{"compound": "open-framework elemental silicon (Si24)", "space_group": "#63", "method": "GGA-PBEsol", "transverse speed of sound in a polycrystal [km/s]": 4.638, "elastic Debye temperature [K]": 551.3, "lab value": "Si (Fd-3m): transverse speed of sound 5.84 km/s (approximate, anisotropic); Si (diamond, Fd-3m): Debye temperature 625 K (mean value)"}
{"compound": "hexagonal InAg2", "space_group": "#194", "system": "under 2.5 GPa pressure", "method": "GGA-PBE", "density of states within about 0.2 eV of the Fermi level [states/eV per atom]": 0.245}
{"compound": "LaYSc2O6", "space_group": "P-3m1", "method": "MACE-MPA-0+D3(BJ) (machine-learned potential)", "lowest optical phonon at the zone centre (negative if imaginary) [cm⁻¹]": 81.82}
{"compound": "trigonal ordered Mg0.5Zn0.5O", "space_group": "#156", "system": "+1% biaxial strain parallel to (0001)", "method": "LDA", "lattice constant a [Å]": 3.264, "lattice constant c [Å]": 5.004, "density [g/cm³]": 4.378, "mean distance to the nearest neighbour [Å]": 1.958, "shortest distance from Zn to its first shell of neighbours [Å]": 1.964, "longest distance from Zn to its first shell of neighbours [Å]": 1.965}
{"compound": "In2Ga2Se3Te", "space_group": "P3m1", "method": "PBE+D3(BJ)", "lattice constant a [Å]": 3.976, "lattice constant c [Å]": 16.55, "density [g/cm³]": 5.377, "mean distance to the nearest neighbour [Å]": 2.612}
{"compound": "orthorhombic AlIn2N3", "space_group": "#36", "system": "+3% biaxial strain parallel to (001)", "method": "GGA-PBE", "volume [Å³ per atom]": 14.5}
{"compound": "Ga3PAs2", "space_group": "P3m1", "method": "LDA", "elastic Debye temperature [K]": 369.5}
{"compound": "VTiSe2Te2", "system": "nanosheet, +1% equibiaxial in-plane strain", "method": "GGA-PBEsol", "mean distance to the nearest neighbour [Å]": 2.562, "height between the outermost atoms [Å]": 3.286, "shortest distance from Ti to its first shell of neighbours [Å]": 2.492, "longest distance from Ti to its first shell of neighbours [Å]": 2.772}
{"compound": "rhombohedral SnMn7O12", "space_group": "#148", "method": "r²SCAN", "net moment [μB per atom]": 1.35}
{"compound": "β-trisilicon tetranitride", "system": "applied [11-20]–[1-100] shear of +4.5%", "method": "PET-OMAD-S (machine-learned potential)", "energy relative to the unstrained cell [meV/atom]": 6.954, "shear stress [GPa]": 4.722}
{"compound": "ZnTiO3", "space_group": "Pna21", "system": "+3% biaxial strain in the (001) plane", "method": "GGA-PBE", "remark": "doubtful", "shortest distance from Zn to its first shell of neighbours [Å]": 2.009, "longest distance from Zn to its first shell of neighbours [Å]": 2.156}
{"compound": "BiPb2TaO6", "space_group": "Fm-3m", "method": "revPBE", "mean electron mass [electron masses]": 0.35}
{"compound": "trigonal PbSiC2", "space_group": "#164", "method": "PET-OMAD-S (machine-learned potential)", "remark": "doubtful: it includes the strain energy of another functional's geometry", "energy of formation [eV per atom]": 1.08}
{"compound": "monoclinic ordered Ga0.25Sc0.25In0.5N", "space_group": "#8", "method": "PET-OMAD-S (machine-learned potential)", "volume [Å³ per atom]": 11.5}
{"compound": "Ni3Sn-type La3Al", "space_group": "P63/mmc", "method": "GGA-PBE", "density of states within about 0.2 eV of the Fermi level [states/eV per atom]": 1.216}
{"compound": "SnSiO4", "space_group": "I-4", "method": "WC", "mean electron mass [electron masses]": 0.61}